DFT results

formula; space group; case; theory; remark; result
LaCu₄In; F4̄3m; K dopant on a La site, site fraction 1/4; rVV10; -; calculated gap between filled and empty levels 0.000 eV
MgHg4Te5; R3m; neutral Te vacancy (site 4 of 5), 40-atom cell; LDA; -; calculated gap between filled and empty levels 0.043 eV
In₆Al₂P₅Sb₃; Pm; -; HSE03; -; calculated gap between filled and empty levels 0.094 eV
BaMgLaRuO₆; I4̄; Cs dopant on a Ba site, site fraction 1/4; sX-LDA; not the ground state; "calculated gap between filled and empty levels 0.000 eV; net spin moment of the cell 11 μB"